Formula & Symmetry & Case & Theory & Remark & Result \\
\hline
Nb3O2N & P4/mmm & - & HSE06 & - & calculated energy gap 0.00 eV \\
(11$\bar{2}$0)-oriented TiV$_2$C$_2$ surface & R$\bar{3}$m & film 7.3 angstroms in thickness & HSE03 & - & density of states within about 0.2 eV of the Fermi energy 0.406 states/eV per atom \\
ZrTi2Se6 & - & neutral Ti vacancy in a sheet, 27-atom cell & HSE06 & doubtful & ionization potential 6.24 eV \\
PtAg$_5$ & P4/mmm & - & HSE06 & doubtful: it includes the strain energy of another functional's geometry & ΔH$_f$ -0.01 eV atom⁻¹ \\
Cr$_3$Pt$_3$Au$_2$ & Cmmm & - & PBEsol+SOC & not the ground state & total magnetic moment per atom 1.35 μB per atom \\
ilmenite-type magnesium metagermanate & - & Nb atom occupying a Ge lattice site, substituted fraction x = 1/8 & rSCAN & - & net μ$_{spin}$ per cell 1 Bohr magnetons; largest on-site spin moment 0.787 Bohr magnetons \\
Hf$_3$ZrS$_3$Se$_5$ & P1 & I atom occupying a Se lattice site (site 1 of 5), substituted fraction x = 1/10 & PBEsol & doubtful: it includes the strain energy of another functional's geometry & substitution energy E$_{sub}$ 0.17 eV \\
NbMoSe$_4$ & Pmma & - & LDA & - & density of states within about 0.4 eV of the Fermi energy 0.576 states/eV per atom \\